Simulation summary

Crystal; Space group; Method; V/N [Å³ per atom]
ordered SiTe0.25S1.75; P1, #1; rev-vdW-DF2; 26